Calculations on tetragonal WO₃ in P4/ncc with PET-OMAD-S (machine-learned potential) yield an energy relative to the P-421m structure of 1.72 meV/atom.
With GGA-PBEsol, we obtain for tetragonal Nb1 O4 Ti1 in I4̄m2 (remark: doubtful: it includes the strain energy of another functional's geometry) an energy relative to the P-421m structure of 26.17 meV/atom.
With GFN1-xTB (tight binding), we obtain for hexagonal Se3 W1 in P6/mmm (remark: doubtful) an energy relative to the P-421m structure of 51.07 meV/atom.